| crystal | system | method | remark | shift of the electron barrier (positive if the effective work function rises) [eV] |
|---|---|---|---|---|
| O_i in a supercell of m-HfO2(001) between TiN(111) electrode slabs | electrode side of interface 1, 3.5 Å from the interface, 6.3×10¹³ /cm² | DFT (r2SCAN) | one site in one model; the defect moves or rebonds away from this site; only metastable here; only its sign was checked against measurements | 0.01 |